## gaseous CuCp(NMe3), name: (cyclopentadienyl)(trimethylamine)copper
ωB97M-V//ωB97X-D3(BJ) results
remark: the ion is at best metastable
Cu 4s share of the extra electron's orbital in the fragmented anion: 89 %
share of the extra electron's orbital in the fragmented anion that lies outside the free atoms' occupied shells: 7 %
root-mean-square radius of the extra electron's orbital in the fragmented anion: 2.2 Å

## GaN (gallium(III) nitride), F_i-v_Ga associate, charge +1, spin 3/2, about C3v symmetry, nucleus: Ga with 4 N at 1.92 to 1.94 Å, 1.92 Å from the atom with the most spin, mean of 6 alike
r2SCAN on HSE06 geometries results
remark: a state with opposed spins is lower; the ground state is unsure; the isotropic part lacks core polarization; in a test radical the isotropic part was over 25% off the all-electron value
isotropic ⁶⁹Ga hyperfine coupling a: -36.7 MHz
axial ⁶⁹Ga hyperfine coupling b (A∥ = a + 2b): 0.50 MHz

## zinc-blende Ge0.5Si0.5, Sb_Si center, ordered model, q = +1, n_def = 1×10²⁰ cm⁻³, without phonon-carrier scattering
HSE06 (partly with r2SCAN force constants) + T-matrix and Boltzmann transport results
remark: the same calculation in r2SCAN missed its lab check on dopants that give free carriers; the real, disordered material conducts heat much less well
mean phonon-defect scattering rate (0.5 THz): 0.017 ns⁻¹
mean phonon-defect scattering rate (1 THz): 0.36 ns⁻¹
mean phonon-defect scattering rate (1.5 THz): 3.3 ns⁻¹
mean phonon-defect scattering rate (2 THz): 44 ns⁻¹
mean phonon-defect scattering rate (3 THz): 59 ns⁻¹
mean phonon-defect scattering rate (4 THz): 34 ns⁻¹

## surface vacancy in fcc Cu(110), without surface reconstruction
RPBE + transition-state theory with r2SCAN vibrations results
remark: the same calculation in r2SCAN missed its lab check on pure metals' adatoms
log10 of the defect's own diffusion coefficient in cm²/s at 300 °C (across [-110]): -7.9
log10 of the surface mass-transport diffusivity δD in cm³/s at 100 °C (across [-110]): -22.9
log10 of the surface mass-transport diffusivity δD in cm³/s at 300 °C (across [-110]): -18.0
log10 of the surface mass-transport diffusivity δD in cm³/s at 400 °C (across [-110]): -16.6

## F-transfer step from adsorbed CH3F to the Ru(0001) surface, CH3F* → CH3* + F*
harmonic transition-state theory on optB88-vdW//rev-vdW-DF2 results
remark: the same calculation in rev-vdW-DF2 missed its lab check on barriers
log10 of the forward rate constant in s⁻¹ (200 °C): -2.4
log10 of the forward rate constant in s⁻¹ (300 °C): 0.1
log10 of the forward rate constant in s⁻¹ (400 °C): 1.8
log10 of the backward rate constant in s⁻¹ (300 °C, per site at unit coverages): -9.4
log10 of the reaction probability per collision from the gas (300 °C): -11.9

## GaAs(110) with one OH on each surface Ga atom and one H on each surface As atom, surface As atom (bonded to H and 3 Ga; 1.6 Å below the surface's top heavy atom; one of 6 alike)
r2SCAN+rVV10 results
remark: the surface is metastable, as it has a lower form
bond length As-H: 1.50 Å
shortest bond length As-Ga: 2.44 Å
longest bond length As-Ga: 2.45 Å

## TiCl4 adsorbed on bare tetragonal SrTiO3(001), TiO2-ended, coverage 0.83 per nm², intact
r2SCAN+rVV10 results
remark: partly dissociated, with a bond stretched by over 18%; the real surface's reconstruction is left out; at best metastable, as a reacted form is lower in r2SCAN+rVV10; a bond of the surface opens
deformation energy of the surface: 5.10 eV
deformation energy of the adsorbate: 4.81 eV
interaction energy of the deformed adsorbate and surface: -13.09 eV
nonlocal dispersion term of the adsorption energy: -0.49 eV
zero-point energy change on adsorption: 0.04 eV
highest harmonic wavenumber of the adsorbate: 772 cm-1

## gadolinium-doped tetragonal Hf0.5Zr0.5O2 (space group P42/nmc) with Gd on 6.25% of its cation sites and compensating vacancies on 1.56% of its O sites, lattice-matched to the polar phase's (111) plane under 0% biaxial strain, own minimum-energy orientation, cation disorder from a single Hf15Zr15Gd2O63 SQS
r2SCAN meta-GGA results
remark: not checked against measurements; the tetragonal cell is distorted, and is tetragonal only on average
shortest edge of the pseudocubic cell: 5.118 Å
middle edge of the pseudocubic cell: 5.135 Å
longest edge of the pseudocubic cell: 5.182 Å

## anatase TiO2 with 2 La for Ti and 1 O vacancy in 8 formula units, lowest arrangement found, stress-free, space group P1, the ideal anatase cell's axes a ≤ b
DFT (PBEsol) results
remark: the same calculation in PBEsol on the r2SCAN+rVV10 structure missed its lab check; the anatase cell is probably only metastable; the anatase cell is partly reconstructed
optical permittivity along a: 5.19
optical permittivity along b: 4.77
optical permittivity along c: 4.90

## tetrakis(dimethylamino)hafnium (TDMAH) on clean iridium (111), non-dissociative adsorption, θ = 0.98 nm⁻²
vdW-DF2 results
shortest bond from adsorbate Hf to surface Ir: 2.99 Å

## missing oxygen atom in the amorphous In2O3 network, 180-atom cell, configuration 2, Fermi energy at the conduction band edge, ½O2 reference
HSE06 (relaxed in HSE06) results
remark: a learned potential made the glass; not checked against measurements
formation energy at the most stable site (charge +2): 1.05 eV
formation energy at the most stable site (charge 0): 2.21 eV

## Hhfac adsorbed on Rh(111), Hhfac: hexafluoroacetylacetone (enol)
RPBE//rev-vdW-DF2 results
remark: the same calculation in rev-vdW-DF2 missed its lab check
adsorption energy (negative if bound): 0.16 eV
formation energy (against H2O(g), CH4(g), HF(g) and H2(g)): 11.49 eV

## C [Fd-3m], Sb on C's site at the coherent twin boundary on (111), charge 0, with its carrier, as in a heavily doped crystal
r2SCAN meta-GGA results
Bader charge of Sb (on the site nearest the fault plane): 2.02 e
distance from Sb to its nearest atom (on the site nearest the fault plane): 1.879 Å
Bader charge of Sb (far from the fault): 2.04 e
distance from Sb to its nearest atom (far from the fault): 1.875 Å
relaxation volume (far from the fault): 18.1 Å³

## Ta-doped InGaZnO4 (R3m, 6.25% of In sites, 7.7×10²⁰ cm⁻³), Ga and Zn on separate crystal planes, periodically arranged neutral dopants, cell fixed to the undoped r2SCAN one, spin-orbit interaction omitted
TASK on r2SCAN geometries results
remark: not checked against measurements
spectral weight kept by the unfolded band (at the Fermi surface): 68 %
share of the band on Ta (at the Fermi surface): 17 %
share of the band on the replaced atom before doping (at the Fermi surface): 1.5 %

## bare Mo(110), full inhibitor layer of 1-octanethiol (bound by OctSH → C8H17S* + ½ H2), 1.54 nm² cell, 5.9 molecules per nm²
rev-vdW-DF2//r2SCAN+rVV10 results
remark: r2SCAN+rVV10 missed its lab check on layers' densities and losses
mean reaction energy per molecule: -2.85 eV
reaction energy of putting back the most weakly held molecule: -3.18 eV

## an isolated pair of neutral Fe and Hg atoms, lowest electronic state found
scalar-relativistic r2SCAN results
highest occupied orbital energy (0.8 Å apart): -4.81 eV
highest occupied orbital energy (0.9 Å apart): -4.73 eV
highest occupied orbital energy (1 Å apart): -4.60 eV
highest occupied orbital energy (1.1 Å apart): -4.84 eV
highest occupied orbital energy (1.2 Å apart): -4.49 eV
highest occupied orbital energy (1.3 Å apart): -3.95 eV